Computed values

According to vdW-DF2, stannite CZSiS has a formation energy of -0.67 eV per atom.
At the vdW-DF2 level, Al4 Co3 Rh1 (P4/mmm) shows a density of states within about 0.2 eV of the Fermi level of 0.563 states/eV per atom.
At the DFT-PBEsol level, Ag2 Cu1 K1 O2 (I4/mmm) shows a density of states within about 0.2 eV of the Fermi level of 0.135 states/eV per atom.
According to DFT-r2SCAN, Al4 In1 P5 (Imm2) has a volume of 21.5 Å³ per atom.
According to DFT-r2SCAN, zinc(II) oxide (P4₂/mnm) (+1.6% uniaxial strain along [001]) has a lattice constant a of 5.487 Å, a lattice constant c of 3.304 Å, a density of 5.434 g/cm³, a mean distance to the nearest neighbour of 1.947 Å, a shortest distance from Zn to its first shell of neighbours of 1.947 Å and a longest distance from Zn to its first shell of neighbours of 2.015 Å. When unstrained ZnO (wurtzite, P63mc) is measured, the density is 5.675 g/cm³ (298 K, X-ray).
At the PET-OMAD-S (machine-learned potential) level, Al1 As2 In2 Sb1 (Cm) shows a volume of 28.2 Å³ per atom.
According to DFT (LDA), In4 Mg1 Pd2 Sr1 (Immm) has a volume of 21.9 Å³ per atom.
According to DFT (LDA), Hg2 S5 Se1 Zn4 (R3m) (-1% biaxial strain in the (0001) plane) has a volume of 20.8 Å³ per atom.
At the EAM (force field) level, Ag1 Pd2 W1 (P4/mmm) (+0.75% biaxial strain in the (001) plane) (remark: without LO-TO splitting) shows a highest zone-center phonon of 188 cm⁻¹.
According to DFT-HSE06, Ca4N2ClI (R-3m) (remark: without LO-TO splitting) has a highest zone-center phonon of 496 cm⁻¹.
According to MACE-MPA-0 (machine-learned potential), As1 Ca1 P1 Pd2 (I4mm) (remark: without LO-TO splitting) has a highest zone-center phonon of 268 cm⁻¹.
At the DFT-PBEsol level, C1 Ru1 Ta1 (P6̄2m) shows a lowest optical phonon at the zone centre (negative if imaginary) of 109.1 cm⁻¹.
At the PET-OMat-S (machine-learned potential) level, anhydrite II (calcium sulphate) (-0.8% uniaxial strain along [100]) shows a mean lattice thermal conductivity at 300 K of 4.714 W/(m K) and a mean lattice thermal conductivity at 300 K with a single isotope of each element of 4.748 W/(m K). In experiments on CaSO4 (anhydrite, Cmcm), the thermal conductivity is 4.76 W/(m K) (polycrystal, 298 K, mineral aggregate, average over orientations).
According to DFT (LDA), Cu4 Sn2 Ti3 (P6̄2m) has a volume of 15.2 Å³ per atom.
At the DFT-HSE06 level, Co1 Fe2 Sn3 (Cmmm) shows a theoretical band gap of 0.00 eV.
According to DFT-PBEsol, CsCuSi2 (P42/mmc) has a theoretical band gap of 0.47 eV.